Calculated properties

Crystal, Symmetry, Method, Remark, Result
C10H11ClO2, P-1, r²SCAN+rVV10, -, elastic modulus c45 0.9 GPa; elastic modulus c46 -1.2 GPa; elastic modulus c56 0.1 GPa
Ba2Sr3GaAl5 intermetallic, P-6m2, r2SCAN, -, size of the Ga NMR quadrupolar coupling CQ 10.4 MHz; highest zero-field quadrupole resonance frequency of the Ga nuclei 5.18 MHz
Rb4KCe3Se8, R-3m, r²SCAN+rVV10, -, mean atoms-in-molecules (AIM) charge on Rb 0.79 e; mean atoms-in-molecules (AIM) charge on K 0.77 e; mean atoms-in-molecules (AIM) charge on Ce 1.87 e; mean atoms-in-molecules (AIM) charge on Se -1.19 e
RuPtAs6, C2/m, r2SCAN, -, DOS at the Fermi level (SOC included) 0.005 per eV per atom
ErPS4, I41/acd, r2SCAN, -, shear modulus 26.3 GPa; Young modulus 66.5 GPa; Poisson ratio 0.26; ρ 4.02 g/cc; bulk modulus (K) 46.4 GPa; elastic anisotropy index Aᵁ 0.32
LaMg14Al intermetallic, Amm2, r2SCAN, -, shear modulus 9.8 GPa; Young modulus 27.1 GPa; Poisson ratio 0.38; ρ 2.23 g/cc; bulk modulus (K) 38.9 GPa; elastic anisotropy index Aᵁ 23
ordered In0.875Al0.125Sb, F-43m, r²SCAN+rVV10, -, "electron DOS effective mass 0.026 m0; effective conduction band density of states (300 K) 1e+17 per cm³; energy separation to the next conduction band 0.43 eV; hole effective mass mh* 0.34 m0; m*_DOS,h 1.2 m0; NV (300 K) 3.4e+19 per cm³"
Y3Ag4Ga4 intermetallic, Immm, r2SCAN, -, "CIE 1976 lightness 74; CIELAB a* (+ red, − green) 5; CIELAB b* 7; CIE 1976 a,b chroma 9"
Ag2MnF8, C2/m, r²SCAN+U, -, elastic modulus c11 123 GPa; elastic modulus c12 17.8 GPa; elastic modulus c13 17.8 GPa; elastic modulus c22 119 GPa; elastic modulus c23 45.4 GPa; elastic modulus c33 75.0 GPa
lanthanum palladium aluminum germanide (La2Pd3Al4Ge), P-4m2, r2SCAN, -, ε1 at 633 nm -3.6; imaginary part of the dielectric function at 633 nm 19
MgZn, Pnma, r2SCAN, -, EFG Vzz (Mg) 0.66 ×10²¹ V/m²; (Vxx − Vyy)/Vzz at the Mg site 0.48; size of the Mg NMR quadrupolar coupling CQ 3.19 MHz; highest zero-field quadrupole resonance frequency of the Mg nuclei 0.920 MHz; EFG Vzz (Zn) 3.95 ×10²¹ V/m²; (Vxx − Vyy)/Vzz at the Zn site 0.39
TiRhGa5 intermetallic, P4/mmm, r2SCAN, "metallic, and in good metals electrons carry most of the heat", "Pugh's ratio B/G 2.66; longitudinal wave velocity 4.91 km s⁻¹; speed of sound (transverse waves) 2.45 km s⁻¹; average elastic wave velocity vm 2.75 km s⁻¹; θ_Debye 326 K; κL,min 0.86 W/(m K)"